DFT results

Formula & Space group & System & Theory & Result \\
\hline
Ge2BiSb3Te8 & - & two-dimensional crystal, +0.75% biaxial strain in its plane & PW91 & calculated direct gap Eg,dir 0.486 eV \\
BaLaAg10 & Pmmm, #47 & - & AM05 & DOS within ~0.4 eV of EF 0.471 states/eV per atom \\
Al2InGa3N3As3 & P31m, #157 & - & LDA & ΔHf -0.4 eV atom⁻¹ \\
NbWS4 & P-6m2, #187 & +3% biaxial strain in the (0001) plane, other dimensions held & optB86b-vdW & DOS within ~0.2 eV of EF 0.465 states/eV per atom \\